DFT results

Na2FeGaO4 [R-3m] / r²SCAN+U (remark: the magnetic order is undecided) / maximum local magnetic moment: 4.02 Bohr magnetons / magnetic polarization J: 0.70 T / energy of the lowest non-ferromagnetic order relative to the ferromagnetic state: 0.0 meV per magnetic atom
Fe4RhP [P-3m1] / r²SCAN / maximum local magnetic moment: 2.96 Bohr magnetons / magnetic polarization J: 1.81 T / absolute spin polarisation at the Fermi level: 13 % / energy of the lowest non-ferromagnetic order relative to the ferromagnetic state: 96 meV per magnetic atom